Simulation summary

formula; symmetry; system; functional; change in total relaxation volume on association of the two defects [Å3]; largest displacement among the host lattice atoms [Å]; net Bader charge of tungsten [e]; minimum W-Cu distance [Å]; displacement of W from the ideal lattice site [Å]; net Bader charge of sulfur [e]
Cu; Fm-3m; W-S pair (W on Cu's site and S on Cu's site), 108-site supercell, 3.96 Å apart, on lattice sites 3.57 Å apart, sharing no host neighbours; DFT-r2SCAN; 1.1; 0.07; 0.54; 2.55; 0.05; -0.72